DFT results

crystal; case; method; quadrupole coupling eQVzz/h of ⁶⁹Ga [MHz]; net spin on the atom (in its Voronoi cell) [electrons]
wurtzite gallium(III) nitride; defect pair of an Al substitutional on Ga and a Mn substitutional on Ga, charge -1, spin 5/2, about C1 symmetry, nucleus: Ga with 4 N at 1.90 to 1.96 Å, 3.2 Å from the atom with the most spin; PBEsol on HSE06 geometries; -11.8; 0.014